Calculated properties

At the HSE06 on r²SCAN geometries level, an O atom (bonded to 2 Ga and 1 Zn at 1.83 to 1.92 Å) in low-density amorphous InGaZnO4 (5.24 g/cm³) (defect-free, quenched sample 2) (remark: such values missed their lab check; a learned potential made the glass) shows a ¹⁷O quadrupole coupling C_Q (eQV_zz/h) of 5.56 MHz.